DFT results

crystal  space group  functional  E_form [eV atom⁻¹]
Pb3ZnSe2Te2  Pmm2  PET-OMAD-S (machine-learned potential)  -0.39